Relaxed structures from a DFT study of the gas-phase ligand exchange WBr5 + AlH(CH3)2 → WHBr4 + Al(CH3)2Br

They can include metastable forms and fragments. Learned potentials proposed many of the starting structures.

The products' complex (1 Al, 5 Br, 2 C, 7 H and 1 W atoms, doublet), relaxed in ωB97X-D3(BJ):
16
pbc="F F F"
W -0.085 2.52 0.646
Br -1.812 0.676 -0.056
Br 1.742 0.65 0.528
Br 0.297 2.826 -1.711
Br -1.939 3.83 1.375
Br 1.464 3.816 1.911
Al 0.034 -0.925 -0.264
C 0.344 -1.217 -2.156
H -0.486 -1.781 -2.615
H 1.269 -1.795 -2.325
H 0.442 -0.265 -2.702
C -0.204 -2.241 1.141
H -1.078 -2.885 0.945
H 0.677 -2.9 1.23
H -0.359 -1.759 2.12
H -0.306 1.449 1.93

An intermediate (1 Al, 5 Br, 2 C, 7 H and 1 W atoms, doublet), relaxed in ωB97X-D3(BJ):
16
pbc="F F F"
W -0.027 0.802 2.143
Br -2.095 -0.111 0.758
Br 0.443 -1.52 2.554
Br -0.368 2.836 0.905
Br -1.426 1.279 4.051
Br 2.012 1.558 3.153
Al -0.162 -0.308 -0.735
C 0.358 -2.17 -0.941
H 1.431 -2.309 -0.727
H 0.184 -2.503 -1.979
H -0.199 -2.843 -0.272
C -0.246 1.026 -2.146
H 0.683 1.619 -2.19
H -0.371 0.538 -3.127
H -1.079 1.734 -2.011
H 0.863 0.374 0.562

An intermediate (1 Al, 5 Br, 2 C, 7 H and 1 W atoms, doublet), relaxed in ωB97X-V:
16
pbc="F F F"
W 0.035 0.83 2.221
Br -2.109 -0.131 0.762
Br 0.73 -1.485 2.637
Br -0.133 2.948 0.995
Br -1.659 1.118 3.886
Br 2.071 1.599 3.226
Al -0.307 -0.357 -0.801
C 0.347 -2.176 -0.972
H 1.45 -2.206 -0.931
H 0.049 -2.595 -1.951
H -0.033 -2.845 -0.183
C -0.278 1.029 -2.16
H 0.74 1.437 -2.287
H -0.581 0.608 -3.136
H -0.948 1.872 -1.928
H 0.626 0.353 0.622
